Simulation summary

Within PBEsol, Nb<sub>2</sub>WSi<sub>2</sub> in #127 is found to have a formation energy per atom of -0.56 eV per atom. Within rVV10, a (110)-oriented surface of half-Heusler ZrNiGe (4.1 Å slab) (remark: doubtful: it includes the strain energy of another functional's geometry) is found to have a surface energy σ of 2.00 J/m^2.